DFT results

Rb<sub>2</sub>MgHfO<sub>4</sub> (space group Pnnm)
functional: DFT (r2SCAN)
enthalpy of formation: -2.65 eV per atom

PBr<sub>5</sub> (space group P4/nmm)
functional: the RPA on formation and cohesion (on r²SCAN's orbitals)
compound formation energy from RPA total energies: -0.31 eV per atom
cohesive energy E<sub>coh</sub> from ACFDT-RPA: 1.84 eV per atom
lab value: PBr5 (Pbcm): formation enthalpy = -66 kcal/mol (298 K)

PtHg (space group P6<sub>3</sub>/mmc)
functional: DFT (r2SCAN)
magnetization M: 0.00 μB per atom

PbInTiS<sub>4</sub>(201) surface (space group Pnma)
functional: DFT (r2SCAN)
surface energy σ: 0.43 J/m²